HSE06 on r2SCAN geometries gives an O atom (bonded to 2 In, 1 Ga and 1 Zn; to 1 In, 1 Ga and 1 Zn without the defect; 3.23 Å from the defect) at an O vacancy (charge 0; the missing O was bonded to 2 In and 1 Ga; nearest metals Ga at 1.4 Å, In at 2.0 Å, In at 2.0 Å, Ga at 3.1 Å and Zn at 3.1 Å) in low-density non-crystalline InGaZnO₄ (mass density 4.75 g/cm³) (remark: such values missed their lab check; a learned potential made the glass) a ¹⁷O quadrupolar coupling constant C_Q of 3.81 MHz.

DFT (r2SCAN) gives an O atom (bonded to 1 In, 1 Ga and 1 Zn; 2.63 Å from the defect) at interstitial H (charge -1; as H on metal; nearest metals In at 1.9 Å, Ga at 1.9 Å, Zn at 2.6 Å, Ga at 2.8 Å and Zn at 3.1 Å) in amorphous oxide with a metal composition of In:Ga:Zn = 1:4:1 (remark: such values missed their lab check; a learned potential made the glass; usually not the lowest form at this charge; includes a lasting rearrangement of the glass) a ¹⁷O quadrupolar coupling constant C_Q of 3.54 MHz and an EFG asymmetry parameter η of 0.59.